Simulation summary

* ideal beta-cristobalite germanium dioxide [Fd-3m]: DFT-PBE conduction-band effective mass 0.33 mₑ
* Sc2CaS4 [Fd-3m]: DFT-PBE conduction-band effective mass 0.65 mₑ
* MgZnSn2O6 [R3], under 4 GPa pressure: DFT-r2SCAN conduction-band effective mass 0.27 mₑ
* SnPtS4 [P3m1]: PBE+D3(BJ) conduction-band effective mass 0.55 mₑ
* Sr2HfSnO6 [P4/mmm]: DFT-PBE conduction-band effective mass 0.31 mₑ
* GaScAl2O6 [R3], under biaxial strain of -0.75% in the (0001) plane: AM05 conduction-band effective mass 0.47 mₑ
* BiAlO3 [R3m], at 2.5 GPa: PBEsol+D3(BJ) conduction-band effective mass 0.29 mₑ
* HfSnO4 [Cmmm], under biaxial strain of +1.6% in the (100) plane: DFT (LDA) conduction-band effective mass 0.34 mₑ
* HfZr3Se8 [P1]: DFT-r2SCAN conduction-band effective mass 0.69 mₑ
* W4S5Se3 [Pm], under biaxial strain of -1% in the (001) plane: GFN1-xTB (tight binding) (remark: doubtful) conduction-band effective mass 0.76 mₑ
* zinc-blende GaN [F-43m]: DFT-r2SCAN conduction-band effective mass 0.16 mₑ; vs expt.: electron mass = 0.15 m_e (zincblende)
* ScLuTa2O8 [P2]: DFT-PBEsol conduction-band effective mass 1.71 mₑ
* ZrTi3N4Cl4 [Cmm2]: DFT (LDA) conduction-band effective mass 0.39 mₑ
* marcasite-type ruthenium diphosphide: DFT-r2SCAN conduction-band effective mass 0.69 mₑ
* Ag5BiS4 [Cmc2_1]: WC (remark: doubtful: the result may have an error that comes from the set-up or the analysis) conduction-band effective mass 0.29 mₑ
* InAlN2 [P-4m2]: revTPSS conduction-band effective mass 0.14 mₑ